Task: estimate the r2SCAN result for GaSiS (R3̄m).
Answer: net magnetization 0.0 μ_B/atom

Task: estimate the r2SCAN result for CaCuO3 (Pm-3m).
Answer: theoretical density 4.78 g cm⁻³, signed distance to the hull of all other phases (positive above) 212 meV atom⁻¹, cohesive energy per atom 4.39 eV/atom and density of states at the Fermi energy 0.51 per eV per atom

Task: estimate the r2SCAN result for Li₂MnInO₄ (P4/mmm).
Answer: V/N 10 A^3/atom

Q: What does r2SCAN give for palladium diantimonide (Fm3̄m)?
A: The formation energy per atom is -0.2 eV/atom.